Simulation summary

1. BaPdGa (P213), (110) surface, 9.6 Å film: HSE06 hybrid DFT density of states within about 0.2 eV of the Fermi energy 0.532 states/eV per atom
2. (110) FePd2Zn surface (P4/mmm), slab thickness = 7.8 Å: HSE06 hybrid DFT density of states within about 0.2 eV of the Fermi energy 0.216 states/eV per atom, degree of spin polarisation around EF -36.66 %, largest single-site spin moment (m_max) 3.509 μB
3. (010) NbPd2 surface (Immm), slab thickness = 7.8 Å: r2SCAN meta-GGA density of states within about 0.2 eV of the Fermi energy 0.812 states/eV per atom
4. CaCu2Al2 (I4/mmm): MS-B86bl (remark: doubtful) density of states within about 0.2 eV of the Fermi energy 0.444 states/eV per atom
5. (10-10) ScHf2Rh4Zn surface (R-3m), slab thickness = 6.4 Å: HSE12s density of states within about 0.2 eV of the Fermi energy 0.444 states/eV per atom
6. La4SbSe2S (Imma), (110) surface, 12.2 Å film: HISS density of states within about 0.2 eV of the Fermi energy 0.423 states/eV per atom
7. PdAu3Cu2In3 (P-62m): BLYP density of states within about 0.2 eV of the Fermi energy 0.343 states/eV per atom
8. (001) TiMoSi4 surface (C2/m), slab thickness = 21.2 Å: HSE03 density of states within about 0.2 eV of the Fermi energy 0.394 states/eV per atom
9. Ba2AuCu (R3m), (11-20) surface, 4.5 Å film: DFT-LDA density of states within about 0.2 eV of the Fermi energy 0.378 states/eV per atom
10. (100) BaPdSiGe2 surface (I4mm), slab thickness = 6.8 Å: DFT-LDA (remark: doubtful) density of states within about 0.2 eV of the Fermi energy 0.512 states/eV per atom
11. PdGaO2 (R-3m), (11-20) surface, 8.8 Å film: vdW-DF3-opt2 density of states within about 0.2 eV of the Fermi energy 0.285 states/eV per atom
12. (100) WMoCr surface (P4/nmm), slab thickness = 7.6 Å: mBEEF density of states within about 0.2 eV of the Fermi energy 0.852 states/eV per atom